Computed values

| formula | space group | case | method | remark | result |
|---|---|---|---|---|---|
| gaseous AlC4H12N in the saturated vapor over solid Al2(NEt2)2H4 | - | molecular crystal, space group P21/c, 2 formula units per primitive cell | PBE0-D4//rev-vdW-DF2 | the same calculation in rev-vdW-DF2 missed its lab check on differences between like compounds; melting and decomposition are ignored; this method overstates metal-organics' vapor pressures, on average over tenfold; a very soft mode may overstate the entropy and pressure | mole fraction x at the 1 Torr vapor-pressure temperature 1.5e-13 |
| HfZrO4 (HZO) | Pc, monoclinic | N interstitial, an ordered alloy, in its lowest form at each charge | DD-r2SCAN | the supercell may bias an open shell's anisotropy; not checked against measurements | lowest principal elastic dipole moment at charge 0 (positive sign: defect expands the lattice) 1.5 eV; middle principal value of the elastic dipole tensor P_ij at q = 0 (positive = expands the crystal) 10.9 eV; P_1 in the 0 charge state (elastic dipole principal values ordered P_1 ≥ P_2 ≥ P_3, positive for dilatation of the crystal) 17.2 eV |
| neutral Co atom interacting with a neutral Cu atom in vacuum | - | lowest electronic state found, relative to the separate atoms | scalar-relativistic ωB97M-V | not checked against measurements | V(r = 1.2 Å) 30.23 eV; V(r = 1.3 Å) 19.00 eV; V(r = 1.4 Å) 11.74 eV; V(r = 1.5 Å) 6.900 eV; V(r = 1.6 Å) 3.731 eV; V(r = 1.8 Å) 0.373 eV |
| elementary step H2(ads) + F(ads) → HF(ads) + H(ads) on Ir(111) | - | - | harmonic transition-state theory on rev-vdW-DF2 | this method missed its lab check on barriers; a stray imaginary mode, so a lower structure may lie near; no saddle was found on the path | lg(k_f/s⁻¹) at 200 °C, site-normalised, unit coverages 13.0; lg(k_f/s⁻¹) at 300 °C, site-normalised, unit coverages 13.1; lg(k_f/s⁻¹) at 400 °C, site-normalised, unit coverages 13.1; log10 of the reverse rate constant in s⁻¹ at 300 °C, per site at unit coverages 7.7 |
| Mo2N | I41/amd | Al migration by the interstitial mechanism | HSE06 on r2SCAN geometries | not checked against measurements; the host's order may not be its lowest; the perfect host can distort, which makes this less sure; a lower, rearranged form of the interstitial may be missing; a lower, disordered structure isn't counted; a hybrid on so coarse a k-mesh is unreliable in a metal | migration barrier in all three dimensions 0.44 eV |
| Ge dangling bond, two Ge and one Si backbonds, near the SiO2/Si0.25Ge0.75(001) interface with relaxed Si0.25Ge0.75 | - | 0.5 Å into the Si0.25Ge0.75 from interface 2 | TASK | one site in one model; the same calculation in HSE06 failed its lab check on Si and SiC | defect effective U parameter centered on charge state 0 0.76 eV |
| second transition state in the aqueous cleavage of the Si-N bond of Si(NH2)3-NH2 (a cluster model of silicon nitride) by acid hydrolysis with H3O⁺ | - | 3 further explicit waters, etchant at 1 mol/L, associative path; at this point: 3 H transfers | ωB97M-V/SMD//B3LYP-D4 | - | Wiberg bond index of the Si–N bond to the leaving group 0.39; IAO net charge q(Si) of the central atom 1.72 e; IAO partial charge of the leaving nitrogen atom -0.77 e |
| the aqueous cleavage of the Si-Si bond of Si(OH)3-SiH2CH3 (a cluster model of carbon-doped silicon) by OH⁻ | - | 3 further explicit waters, etchant at 1 mol/L, an alternative to the lowest path found, associative path | DLPNO-CCSD(T)/CBS//B3LYP-D4 plus ωB97M-V/SMD solvation | this method missed its lab check | activation free energy at 25 °C (largest rise from the reactants or any earlier minimum) 53.5 kJ mol⁻¹ |
| amorphous In2O3 | - | In atom (bonded to 5 O; 2.68 Å from the defect) at interstitial H (charge -1; as H on metal; nearest metals In at 1.9 Å, In at 1.9 Å, In at 2.7 Å, In at 2.7 Å and In at 3.4 Å) | r2SCAN | not checked against measurements; a learned potential made the glass; usually not the lowest form at this charge; includes a lasting rearrangement of the glass; without the cell's charged background, about 0.2 eV higher per unit of positive charge; with the core hole its sign may differ | In 1s binding energy shift in the initial-state approximation, relative to the In mean in the pristine film 0.10 eV; change in the atom's initial-state In 1s binding energy on introducing the defect 0.04 eV |
| ion-pair production in the gas phase (e + Ni(CO)2(OH2) → H2O⁺ + Ni(CO)2⁻ + e) | - | - | B2GP-PLYP-D3(BJ)//ωB97X-D3(BJ) | not checked against measurements; the double hybrid and the other functionals disagree; spin-contaminated | minimum energy thermochemically required for the reaction at 0 K 14.56 eV |
| PtSi (platinum silicide) | Pnma, orthorhombic | anti-site disordering, long-range order parameter 0.76, where 1 is ordered and 0 random | PBEsol | the perfect host distorts too; the lattice partly rebuilt itself on relaxing; a cell changed shape, which a film might not allow | minimum interatomic distance r_min for Pt-Pt pairs 2.60 Å; smallest separation between any platinum atom and its nearest silicon neighbour 2.27 Å; minimum interatomic distance r_min for Si-Si pairs 2.26 Å |
| molybdenite (molybdenum disulfide) | P6_3/mmc, hexagonal | O at the S position, 2H polytype, at the measured lattice, charge 0 | r2SCAN | such values missed their lab check, which had only other elements | initial-state contribution to the S 2p XPS binding-energy shift from the pristine crystal, averaged over 5 atoms 4.1 Å from the defect centre 0.05 eV |